Relaxed structures from a DFT study of Co at the Σ19 (331)[1-10] symmetric tilt grain boundary in fcc Cu

They can include metastable forms and reference structures, such as a clean host or a free molecule. Learned potentials proposed many of the starting structures, and made any amorphous part.

A bicrystal and its third vector (CoCu223, net moment 1.8 μB), relaxed in r2SCAN:
224
Lattice="10.1135 0 0.0003 5.0567 11.0209 0.0004 0.0007 0.0005 23.3861" pbc="T T T"
Cu 6.32 10.601 0.051
Cu 8.848 10.601 0.05
Cu 11.377 10.601 0.051
Cu 13.905 10.601 0.051
Cu 3.791 7.377 0.921
Cu 6.32 7.376 0.922
Cu 8.848 7.377 0.922
Cu 11.376 7.377 0.921
Cu 2.527 1.467 1.103
Cu 5.055 1.467 1.103
Cu 7.584 1.467 1.103
Cu 10.112 1.467 1.104
Cu 3.791 3.492 1.728
Cu 6.32 3.492 1.728
Cu 8.848 3.492 1.728
Cu 11.376 3.493 1.727
Cu 5.056 9.277 1.767
Cu 7.584 9.276 1.767
Cu 10.112 9.277 1.767
Cu 12.641 9.277 1.767
Cu 5.056 5.639 2.307
Cu 7.584 5.64 2.307
Cu 10.112 5.64 2.307
Cu 12.641 5.64 2.307
Cu 1.263 0.136 2.717
Cu 3.791 0.135 2.717
Cu 6.32 0.136 2.717
Cu 8.848 0.135 2.717
Cu 3.792 7.703 3.337
Cu 6.32 7.703 3.338
Cu 8.847 7.703 3.337
Cu 11.376 7.703 3.335
Cu 2.527 2.16 3.478
Cu 5.055 2.16 3.479
Cu 7.584 2.16 3.479
Cu 10.113 2.16 3.478
Cu 3.792 4.247 4.107
Cu 6.32 4.248 4.107
Cu 8.848 4.247 4.107
Cu 11.376 4.248 4.107
Cu 5.055 9.696 4.281
Cu 7.584 9.696 4.281
Cu 10.112 9.696 4.279
Cu 12.641 9.696 4.279
Cu 5.055 6.259 4.913
Cu 7.584 6.259 4.913
Cu 10.112 6.258 4.91
Cu 12.641 6.258 4.91
Cu 1.263 0.691 5.143
Cu 3.79 0.693 5.142
Cu 6.32 0.691 5.142
Cu 8.85 0.693 5.142
Cu 5.057 2.749 5.847
Cu 7.583 2.749 5.847
Cu 2.527 2.75 5.846
Cu 10.112 2.75 5.847
Cu 3.79 8.26 5.848
Cu 6.32 8.26 5.847
Cu 8.849 8.26 5.848
Cu 11.377 8.26 5.844
Cu 3.792 4.807 6.549
Cu 6.32 4.808 6.55
Cu 8.848 4.807 6.549
Cu 11.377 4.807 6.549
Cu 5.057 10.262 6.78
Cu 7.583 10.262 6.78
Cu 10.11 10.263 6.778
Cu 12.643 10.263 6.778
Cu 5.057 6.823 7.412
Cu 7.583 6.823 7.412
Cu 10.112 6.823 7.411
Cu 12.642 6.823 7.411
Cu 6.32 1.248 7.588
Cu 1.263 1.252 7.586
Cu 3.791 1.252 7.586
Cu 8.849 1.252 7.586
Cu 2.527 3.34 8.214
Cu 5.056 3.339 8.214
Cu 7.583 3.339 8.214
Cu 10.112 3.34 8.215
Cu 6.32 8.817 8.357
Cu 8.847 8.817 8.357
Co 11.377 8.814 8.359
Cu 13.907 8.818 8.357
Cu 3.792 5.364 8.976
Cu 6.32 5.365 8.976
Cu 8.847 5.364 8.976
Cu 11.377 5.366 8.976
Cu 5.056 10.883 9.388
Cu 7.584 10.882 9.388
Cu 10.113 10.878 9.387
Cu 12.64 10.878 9.387
Cu 5.057 7.244 9.929
Cu 7.583 7.244 9.929
Cu 10.11 7.243 9.929
Cu 12.643 7.243 9.929
Cu 1.263 2.009 9.965
Cu 3.792 2.008 9.965
Cu 6.32 2.006 9.966
Cu 8.848 2.008 9.965
Cu 2.527 4.034 10.59
Cu 5.056 4.032 10.59
Cu 7.584 4.032 10.59
Cu 10.113 4.034 10.59
Cu 6.32 9.145 10.772
Cu 8.849 9.145 10.773
Cu 11.377 9.141 10.782
Cu 13.905 9.145 10.773
Cu 3.793 5.917 11.645
Cu 6.32 5.918 11.645
Cu 8.846 5.917 11.645
Cu 11.376 5.919 11.647
Cu 1.264 0.411 11.744
Cu 3.792 0.412 11.745
Cu 6.321 0.411 11.747
Cu 8.85 0.412 11.745
Cu 3.792 3.631 12.615
Cu 6.32 3.632 12.615
Cu 8.849 3.631 12.615
Cu 11.377 3.631 12.614
Cu 5.057 9.545 12.797
Cu 7.584 9.545 12.797
Cu 10.112 9.546 12.801
Cu 12.643 9.546 12.801
Cu 3.792 7.519 13.421
Cu 6.321 7.519 13.42
Cu 8.85 7.519 13.421
Cu 11.378 7.52 13.423
Cu 2.527 1.733 13.463
Cu 5.056 1.733 13.463
Cu 7.585 1.733 13.463
Cu 10.114 1.733 13.463
Cu 2.528 5.371 13.999
Cu 5.056 5.37 14
Cu 7.585 5.37 14
Cu 10.113 5.371 14
Cu 6.321 10.875 14.413
Cu 8.848 10.875 14.413
Cu 11.377 10.875 14.414
Cu 13.907 10.875 14.413
Cu 3.792 3.308 15.03
Cu 6.321 3.307 15.032
Cu 8.849 3.308 15.03
Cu 11.377 3.309 15.031
Cu 5.057 8.85 15.172
Cu 7.585 8.85 15.172
Cu 10.113 8.85 15.174
Cu 12.642 8.85 15.174
Cu 3.792 6.762 15.8
Cu 6.321 6.762 15.799
Cu 8.849 6.762 15.8
Cu 11.377 6.762 15.801
Cu 2.528 1.315 15.976
Cu 5.056 1.314 15.976
Cu 7.585 1.314 15.976
Cu 10.113 1.315 15.976
Cu 2.528 4.752 16.606
Cu 5.056 4.752 16.606
Cu 7.585 4.752 16.606
Cu 10.113 4.752 16.606
Cu 6.321 10.319 16.838
Cu 8.848 10.319 16.838
Cu 11.377 10.319 16.838
Cu 13.906 10.319 16.838
Cu 6.321 2.75 17.541
Cu 1.264 2.751 17.541
Cu 3.793 2.751 17.54
Cu 8.849 2.751 17.54
Cu 5.057 8.261 17.54
Cu 7.584 8.26 17.54
Cu 10.113 8.26 17.541
Cu 12.642 8.26 17.541
Cu 3.792 6.202 18.243
Cu 6.321 6.202 18.243
Cu 8.849 6.202 18.244
Cu 11.377 6.202 18.244
Cu 2.528 0.749 18.475
Cu 5.056 0.748 18.475
Cu 7.585 0.748 18.475
Cu 10.113 0.749 18.475
Cu 2.528 4.187 19.106
Cu 5.057 4.187 19.106
Cu 7.585 4.187 19.106
Cu 10.113 4.187 19.106
Cu 6.321 9.759 19.28
Cu 8.849 9.759 19.28
Cu 11.377 9.759 19.28
Cu 13.906 9.759 19.281
Cu 5.057 7.671 19.908
Cu 7.585 7.671 19.908
Cu 10.113 7.671 19.908
Cu 12.642 7.671 19.908
Cu 3.792 2.193 20.05
Cu 6.321 2.193 20.05
Cu 8.849 2.193 20.05
Cu 1.264 2.194 20.05
Cu 3.792 5.647 20.669
Cu 6.321 5.647 20.669
Cu 8.849 5.647 20.669
Cu 11.377 5.647 20.669
Cu 2.528 0.13 21.08
Cu 5.057 0.13 21.08
Cu 7.585 0.13 21.08
Cu 10.113 0.13 21.081
Cu 2.528 3.767 21.619
Cu 5.057 3.767 21.619
Cu 7.585 3.767 21.619
Cu 10.113 3.767 21.62
Cu 6.321 9.003 21.66
Cu 8.849 9.003 21.659
Cu 11.377 9.003 21.659
Cu 13.906 9.003 21.659
Cu 5.056 6.978 22.283
Cu 7.585 6.978 22.283
Cu 10.113 6.978 22.283
Cu 12.642 6.978 22.283
Cu 1.264 1.868 22.465
Cu 3.792 1.868 22.465
Cu 6.321 1.867 22.465
Cu 8.849 1.868 22.465
Cu 3.792 5.091 23.336
Cu 6.321 5.091 23.336
Cu 8.849 5.091 23.336
Cu 11.377 5.091 23.335

A bicrystal and its third vector (CoCu55, net moment 1.8 μB), relaxed in r2SCAN:
56
Lattice="2.5284 0 -0.0003 0 11.0209 -0.0026 -0.003 -0.0056 23.3811" pbc="T T T"
Cu 1.264 10.597 0.05
Cu 1.265 7.378 0.919
Cu 0 1.463 1.102
Cu 1.264 3.49 1.725
Cu 0 9.277 1.766
Cu 0 5.639 2.304
Cu 1.264 0.135 2.717
Cu 1.262 7.704 3.335
Cu 2.528 2.161 3.476
Cu 1.262 4.248 4.105
Cu 2.527 9.696 4.277
Cu 2.526 6.259 4.905
Cu 1.263 0.694 5.139
Cu 2.525 2.75 5.845
Cu 1.261 8.265 5.848
Cu 1.259 4.81 6.545
Cu 0 10.268 6.776
Cu 2.52 6.826 7.407
Cu 1.261 1.257 7.584
Cu 2.523 3.346 8.21
Co 1.262 8.818 8.359
Cu 1.258 5.373 8.973
Cu 2.525 10.884 9.384
Cu 2.52 7.248 9.935
Cu 1.258 2.016 9.965
Cu 2.521 4.043 10.585
Cu 1.256 9.154 10.774
Cu 1.255 5.918 11.648
Cu 1.261 0.423 11.745
Cu 1.259 3.623 12.607
Cu 2.523 9.553 12.798
Cu 1.262 7.524 13.418
Cu 2.524 1.732 13.466
Cu 2.524 5.37 13.991
Cu 1.26 10.874 14.415
Cu 1.261 3.307 15.026
Cu 2.525 8.848 15.172
Cu 1.261 6.758 15.795
Cu 2.525 1.313 15.975
Cu 2.525 4.748 16.6
Cu 1.261 10.316 16.836
Cu 1.261 2.746 17.538
Cu 2.525 8.254 17.536
Cu 1.261 6.194 18.238
Cu 2.525 0.741 18.473
Cu 2.525 4.178 19.101
Cu 1.261 9.75 19.276
Cu 2.525 7.661 19.902
Cu 1.261 2.185 20.046
Cu 1.261 5.636 20.664
Cu 2.524 0.117 21.078
Cu 2.524 3.757 21.616
Cu 1.261 8.988 21.654
Cu 2.524 6.963 22.277
Cu 1.259 1.856 22.46
Cu 1.26 5.077 23.332
